First-principles data

LaCu3P2 (C2/m) by r2SCAN => σ_abs/V for a small spherical nanoparticle in water at λ = 400–700 nm 12 μm²/μm³, σ_abs/V for a small spherical nanoparticle in water at λ = 700–1350 nm 4.3 μm²/μm³
AgCu3Y2Ge4 (#115) by r2SCAN => σ_abs/V for a small spherical nanoparticle in water at λ = 400–700 nm 15 μm²/μm³, σ_abs/V for a small spherical nanoparticle in water at λ = 700–1350 nm 6.2 μm²/μm³
ZnIr4La2P3 (#115) by r2SCAN => σ_abs/V for a small spherical nanoparticle in water at λ = 400–700 nm 12 μm²/μm³, σ_abs/V for a small spherical nanoparticle in water at λ = 700–1350 nm 5.1 μm²/μm³
Sn6CaBa2 (#164) by r2SCAN => σ_abs/V for a small spherical nanoparticle in water at λ = 400–700 nm 13 μm²/μm³, σ_abs/V for a small spherical nanoparticle in water at λ = 700–1350 nm 4.8 μm²/μm³
Sc3SiC3 (#63) by r2SCAN => σ_abs/V for a small spherical nanoparticle in water at λ = 400–700 nm 14 μm²/μm³, σ_abs/V for a small spherical nanoparticle in water at λ = 700–1350 nm 7.1 μm²/μm³
ZrTiMoPd (F-43m) by r2SCAN => σ_abs/V for a small spherical nanoparticle in water at λ = 400–700 nm 10 μm²/μm³, σ_abs/V for a small spherical nanoparticle in water at λ = 700–1350 nm 3.2 μm²/μm³
AlRh4Ca2Si3 (#115) by r2SCAN => σ_abs/V for a small spherical nanoparticle in water at λ = 400–700 nm 22 μm²/μm³, σ_abs/V for a small spherical nanoparticle in water at λ = 700–1350 nm 5.3 μm²/μm³
cubic perovskite NiSrO3 by r2SCAN+U => σ_abs/V for a small spherical nanoparticle in water at λ = 400–700 nm 39 μm²/μm³, σ_abs/V for a small spherical nanoparticle in water at λ = 700–1350 nm 16 μm²/μm³
SnIn3 (#12) by r2SCAN => σ_abs/V for a small spherical nanoparticle in water at λ = 400–700 nm 4.1 μm²/μm³, σ_abs/V for a small spherical nanoparticle in water at λ = 700–1350 nm 1.2 μm²/μm³
Ir2MgLa2 (#127) by r2SCAN => σ_abs/V for a small spherical nanoparticle in water at λ = 400–700 nm 12 μm²/μm³, σ_abs/V for a small spherical nanoparticle in water at λ = 700–1350 nm 3.7 μm²/μm³
CuSc2As (#11) by r2SCAN => σ_abs/V for a small spherical nanoparticle in water at λ = 400–700 nm 15 μm²/μm³, σ_abs/V for a small spherical nanoparticle in water at λ = 700–1350 nm 8.7 μm²/μm³
Pt2Rh4V (#12) by r2SCAN => σ_abs/V for a small spherical nanoparticle in water at λ = 400–700 nm 6.8 μm²/μm³, σ_abs/V for a small spherical nanoparticle in water at λ = 700–1350 nm 1.7 μm²/μm³
ZnPd7Sr2P3 (#119) by r2SCAN => σ_abs/V for a small spherical nanoparticle in water at λ = 400–700 nm 21 μm²/μm³, σ_abs/V for a small spherical nanoparticle in water at λ = 700–1350 nm 6.7 μm²/μm³
Pd4Mg2Y3 (#12) by r2SCAN => σ_abs/V for a small spherical nanoparticle in water at λ = 400–700 nm 28 μm²/μm³, σ_abs/V for a small spherical nanoparticle in water at λ = 700–1350 nm 5.3 μm²/μm³
Sr4Ir2Zn3 (C2/m) by r2SCAN => σ_abs/V for a small spherical nanoparticle in water at λ = 400–700 nm 25 μm²/μm³, σ_abs/V for a small spherical nanoparticle in water at λ = 700–1350 nm 8.0 μm²/μm³
AlHf4Ge7 (#119) by r2SCAN => σ_abs/V for a small spherical nanoparticle in water at λ = 400–700 nm 9.7 μm²/μm³, σ_abs/V for a small spherical nanoparticle in water at λ = 700–1350 nm 3.2 μm²/μm³